DFT results

Q: What does r²SCAN+rVV10 give for the short-circuited Cu(111)/Pca2_1-Hf0.5Zr0.5O2(001)/Cu(111) heterostructure (8 cation planes thick, ordered alloy, fcc Cu strained to fit the film, abrupt single-domain model, polarization counted from cubic fluorite, at the interface that the polarization points toward) (remark: not checked against measurements; the film reconstructed here)?
A: The d_int (last cation plane of the film to first plane of the electrode) is 2.57 angstrom, the electrode rumpling (first atomic layer) is 0.48 angstrom, the Bader charge per unit area of the electrode half nearer the interface is -1.90 e/nm², the ⟨q_Bader⟩ of the film's outermost O atoms is -1.28 e and the z(outermost O) − z(outermost cations) in the film (z pointing outward) is 0.45 angstrom.

Task: estimate the HSE06 on r²SCAN geometries result for a Ga atom (bonded to 6 O; 3.69 Å from the defect) at an O vacancy holding one H (charge +1; as H on metal; the missing O was bonded to 4 In; nearest metals In at 2.2 Å, In at 2.3 Å, In at 2.4 Å, In at 2.5 Å and In at 3.7 Å) in amorphous indium gallium oxide with an atomic In:Ga ratio of 1:1 (remark: such values missed their lab check; a learned potential made the glass).
Answer: ⁷¹Ga C_Q 26.9 MHz

Q: What does HSE06 give for S on O's site next to a vacancy of O in α-quartz SiO2 in P3221 (net spin 1 μB at charge -1 and 0 μB at charge -2, in a metastable form at charge -1) (remark: the same atoms are lower as another defect; it has rearranged away from the named sites; such energies were too low in their lab check)?
A: The vertical photoionization energy for electron emission from charge state -2 is 3.90 eV and the E_em for hole capture at q = -2 (vertical, if radiative) is 3.92 eV.

Task: estimate the a mean-field microkinetic model on rev-vdW-DF2 (worse than guessing on published processes) result for thermal ALD of Mo on Mo(321) using MoO2I2 and NH3 (doses: 10 Pa for 2 s then 100 Pa for 10 s, with 5 s purges) (remark: this model missed its lab check; every site acts as a step edge in the model; saturation is unsure, as dense layers rebuild the surface; no growth of Mo, with solid MoO2 favoured; that may be false, as this functional puts deposition too far uphill).
Answer: net number of Mo atoms deposited per unit area per cycle at 400 °C 0.00 atoms/nm²

Task: estimate the PBEsol on rescaled r²SCAN geometries result for cleavage through a sheet of As on Al sites in the (111) plane of Al in Fm-3m (3.63 As per nm² or 1 per 4 primitive cells of the plane, neutral cell, cut between atomic planes 2.30 Å apart) (remark: not checked against measurements).
Answer: W_sep(with As) − W_sep(pure) per As atom for rigid cleavage -0.43 eV, σ_max of the rigid traction–separation curve (estimated at the r²SCAN peak position) 10.6 GPa and relative change in peak traction compared with the pure crystal, estimated at the r2SCAN peak opening -12.9 %

Q: What does r²SCAN ΔSCF give for a Ti substitutional on Hf (Ti_Hf) in hafnon (hafnium(IV) silicate) (charge 0, atom: O with 1 Si at 1.63 Å, 1 Ti at 2.04 Å and 1 Hf at 2.29 Å, 2.0 Å from the defect) (remark: such values missed their lab check)?
A: The O 1s BE shift vs. pristine crystal is -0.15 eV, the initial-state O 1s binding-energy shift with respect to the pristine crystal is 0.14 eV and the core-hole screening component of the oxygen 1s XPS chemical shift vs. the defect-free crystal is -0.29 eV.

Task: estimate the ωB97M-V//r²SCAN+rVV10 result for the reaction NH3(g) → NH2* + H* (dissociative adsorption; NH2 goes to the Ga atom and H to the N atom) at two bonded surface atoms (bare Ga and bare N) on clean GaN(10-10), with one Al atom in the nearest like top site that isn't bonded to the site (1.32 nm² cell) (remark: r2SCAN+rVV10 missed its lab check on barriers; a higher saddle may lie on the way).
Answer: ΔE‡ measured from the infinitely separated reactants -0.68 eV and activation energy of the reverse reaction 1.50 eV

Task: estimate the ωB97M-V//r²SCAN+rVV10 result for the reaction Al(NH2)2* + F* + NH3(g) → Al(NH2)3* + HF(g) at a top Al atom (originally bonded to 5 F) on α-AlF3(01-12) at its fivefold site (1.92 nm² cell) (remark: not checked against measurements; a state may be metastable).
Answer: energy of reaction for ligand uptake 1.39 eV

Q: What does r²SCAN+rVV10 give for one Rh atom on free-standing monolayer 1H-WS2 with O in place of one S of the upper face (remark: this method missed its lab check)?
A: The E_sheet + E_free atom − E_sheet+atom at the most stable site is 2.68 eV, the E_TS (through-sheet penetration, free atom = 0) is 2.14 eV, the energy relative to bulk Rh at its deepest site is 3.11 eV, the energy change on moving one Rh atom from the bulk to the transition state for crossing the sheet is 7.92 eV, the energy at the most stable site relative to an adatom on the pristine sheet is 0.00 eV and the saddle-point energy for permeation through the sheet, relative to an adatom on the pristine sheet is 4.81 eV.

Q: What does scalar-relativistic ωB97M-V give for a neutral F atom interacting with a neutral Tc atom in vacuum (lowest electronic state found, head-on collision, by centre-of-mass energy) (remark: not checked against measurements)?
A: The classical turning point at 1 eV is 1.427 angstrom, the classical turning point at 3 eV is 1.377 angstrom, the classical turning point at 10 eV is 1.253 angstrom, the classical turning point at 30 eV is 1.072 angstrom, the classical turning point at 100 eV is 0.848 angstrom and the classical turning point at 300 eV is 0.657 angstrom.

Q: What does LDA give for La-doped wurtzite GaN with La on 33.3% of cation sites (stress-free, one quasi-random Ga32La16N48 cell, single domain) (remark: not checked against measurements)?
A: The e33 is 1.15 C/m2, the e31 is -1.25 C/m2, the e15 is -0.85 C/m2 and the effective thin-film piezoelectric coefficient e31,f is -1.82 C/m2.

Q: What does transition-state theory on HSE06-D3(BJ)//r²SCAN+rVV10 give for the reaction O-H* + Mo(NtBu)2(NMe2)2 → O-Mo(NtBu)2(NMe2)* + HNMe2 (Mo(NtBu)2(NMe2)2 = bis(tert-butylimido)bis(dimethylamido)molybdenum) on Cu2O(100) with 5.6×10¹⁴ cm⁻² bridging OH (copper native oxide model) (1.43 nm² cell, gas at 10 Pa) (remark: r2SCAN+rVV10 missed its lab check on sticking probabilities)?
A: The Arrhenius E_a of the reaction from the adsorbed state at 250 °C is 0.32 eV, the log10 of the rate constant from the adsorbed state in s⁻¹ at 250 °C is 7.7, the log10 of the back-reaction rate constant in s⁻¹ at 250 °C is 5.0 and the log10 of the reaction probability per surface collision at 250 °C is -0.3.

Q: What does r²SCAN+rVV10 give for an O atom (bonded to Si and Ti of the surface) of reacted N2O (split into N2 (on Ti) and O (on Si and Ti)) on pristine C54 TiSi2(001) (coverage 0.64 per nm²) (remark: the thin slab distorts; the surface is metastable, as it has a lower form; other products may be lower)?
A: The O–Si bond length to the surface is 1.67 angstrom, the O–Ti bond length to the surface is 1.88 angstrom and the height h above the top non-H atom of the adsorbate-free slab is 1.1 angstrom.

Q: What does PBEsol + dilute-defect thermodynamics give for a Si antisite on the Ni site (Si_Ni) in nickel monosilicide (NiSi) in Pnma (remark: not checked against measurements)?
A: The apparent activation energy of defect formation at 300 °C in the perfectly stoichiometric compound is 2.40 eV, the apparent defect formation energy at 300 °C, 0.2 at.% excess Ni is 4.13 eV and the apparent defect formation energy at 300 °C, 0.2 at.% excess Si is -0.04 eV.

Q: What does rev-vdW-DF2 on r²SCAN+rVV10 geometries give for one Nb atom on free-standing monolayer 1H-MoS2 with O in place of one S of the upper face (remark: not checked against measurements; a trap on the path costs more to leave; from below, a trap on the path costs more to leave; assumes that the spin changes freely)?
A: The penetration barrier from above, relative to the landing site is 2.38 eV and the E_b(bottom→top) through the sheet, referenced to the landing site is 1.65 eV.

Task: estimate the r2SCAN result for an O atom (bonded to 3 In and 1 Zn; 3.59 Å from the defect) at interstitial H (charge -1; as a hydroxyl; nearest metals Ga at 2.5 Å, Zn at 2.5 Å, Ga at 2.9 Å, Zn at 2.9 Å and Zn at 3.2 Å) in a-InGaZnO4 at a low density of 4.75 g/cm³ (remark: such values missed their lab check; a learned potential made the glass; metals trap two of the electrons, and in HSE06 such forms are almost never as stable as charge +1; includes a lasting rearrangement of the glass; the sign means little, as η is near 1).
Answer: ¹⁷O NMR quadrupolar coupling parameter C_Q 3.13 MHz and quadrupole asymmetry parameter η 0.95

Q: What does HSE06 give for a B substitutional on O (B_O) in anatase titanium(IV) oxide in I41/amd?
A: The r_min(B–O), charge state q = +5 is 1.37 angstrom and the displacement of B from the lattice site in charge state +5 is 2.32 angstrom.

Task: estimate the r2SCAN result for an O atom (bonded to 2 In and 1 Ga; 3.06 Å from the defect) at an O vacancy holding two H (charge +2; as one H on metal and a hydroxyl; the missing O was bonded to 3 In and 1 Ga; nearest metals Ga at 1.8 Å, In at 2.3 Å, In at 2.5 Å, In at 2.5 Å and Ga at 3.6 Å) in amorphous phase of In-Ga-Zn-O with 2:1:2 cation stoichiometry (remark: such values missed their lab check; a learned potential made the glass).
Answer: ¹⁷O NMR quadrupolar coupling parameter C_Q 6.08 MHz and quadrupole asymmetry parameter η 0.08

Task: estimate the r2SCAN result for the Σ83 (119)[1-10] symmetric tilt grain boundary in rock-salt TiN (remark: not checked against measurements).
Answer: ideal work of separation referenced to relaxed pristine surfaces 1.56 J/m2 and work of separation of the perfect crystal along the grain boundary planes 3.81 J/m2

Q: What does r²SCAN+rVV10 give for PH3 on the clean wurtzite ZnO(10-10) surface (coverage 0.75 per nm², intact)?
A: The deformation energy of the surface is 0.28 eV, the ΔE_def of the adsorbate is 0.09 eV, the interaction energy between the distorted adsorbate and distorted surface is -1.42 eV, the nonlocal vdW term of the adsorption energy is -0.17 eV, the ΔZPE of adsorption is 0.09 eV and the highest-frequency harmonic mode of the adsorbate is 2495 cm⁻¹.

Task: estimate the r²SCAN-D4//ωB97X-D3(BJ) result for the gas-phase reaction SiCl3(CH2CH2CH3) + Si(OCH3)(OSiH3)3 → SiCl2(OCH3)(CH2CH2CH3) + SiCl(OSiH3)3 (second reactant: a molecular model of a methoxy group; surface modeled: silica) (remark: not checked against measurements; part of the path wasn't followed, so the barrier may be higher).
Answer: ΔH‡(298 K) relative to separated reactants on the singlet surface 97.2 kJ/mol

Task: estimate the r2SCAN result for 3C-SiC (F-43m) containing 1.5×10²¹ cm⁻³ of substitutional As_C (3.12% of the C sublattice) (periodic array of neutral dopants, at the undoped r2SCAN lattice, no spin-orbit coupling) (remark: the same calculation in HSE06 missed its lab check).
Answer: calculated change in the gap between the host-like VBM and CBM on doping -0.157 eV

Q: What does rev-vdW-DF2 give for atomic Cl adsorbed on bare WC(0001), ending in W (coverage 1.14 per nm²)?
A: The shortest bond from adsorbate Cl to surface W is 2.50 angstrom.

Task: estimate the r²SCAN+rVV10 with HSE06 band edges result for interstitial Co (Co_i) in indium monophosphide (InP) (remark: a lower state may be missing; a charge may not be stable).
Answer: zero-phonon line for electron capture in charge state +2 1.18 eV